Computed values

With HSE03, we obtain for orthorhombic Zr3Pd5AuAl3 in Imm2 (remark: doubtful: the cell and its end members may not have kept one structure) an energy of mixing from ZrAu2Al and ZrPd2Al in the Fm-3m structure of -1.991 meV/atom.
With HSE06 hybrid DFT, we obtain for tetragonal CrO in P4_2/mmc (remark: not the ground state) a density of states within about 0.2 eV of the Fermi level of 0.065 states/eV per atom, a spin polarisation near the Fermi level of 81.16 % and a largest spin moment on one atom of 3.252 μB.
Calculations on HfTiCN in I41md (on the lattice of HfZrCN) with r2SCAN meta-GGA yield a calculated band gap of 0.00 eV.
Calculations on trigonal LaPtSbO6 in P312 (-0.8% isotropic strain within the (0001) plane) with r2SCAN meta-GGA yield a volume of 13.9 Å³/atom.
With r2SCAN+rVV10, we obtain for Fe2Ga2Ge in P-3m1 (remark: not the ground state) a density of states within about 0.2 eV of the Fermi level of 0.520 states/eV per atom, a spin polarisation near the Fermi level of -39.42 % and a largest spin moment on one atom of 2.341 μB.
With r2SCAN0, we obtain for rhombohedral ScBi3Se6 in R3m a calculated smallest direct gap of 1.973 eV.
Calculations on rhombohedral ZrNb4 in R-3m with DFT (PBEsol) yield a volume of 18.3 Å³/atom.
With PET-MAD-S 1.6 (machine-learned potential), we obtain for orthorhombic In3GaP2As2 in Amm2 (sheared by +2.25% between the [100] and [010] axes) an energy relative to the unstrained cell of 0.855 meV/atom and a shear stress of 0.463 GPa.
With r2SCAN meta-GGA, we obtain for monoclinic Ga3GeCN3 in Pm (external pressure of 3 GPa) (remark: without LO-TO splitting) a highest zone-center phonon of 767 cm-1.
Calculations on orthorhombic TaPtAl in Imma with PET-OMat-S (machine-learned potential) yield a bulk modulus of 200 GPa.
With HSE06+BSE, we obtain for monoclinic CaTl2Br4 in C2/m a refractive index at 589 nm with excitons of 2.307.
With PBEsol+SOC, we obtain for tetragonal TiRhNi2 in I4/mmm a density of states within about 0.2 eV of the Fermi level of 1.125 states/eV per atom, a largest spin moment on one atom of 0.314 μB and a largest orbital moment on one atom, in size of 0.031 μB.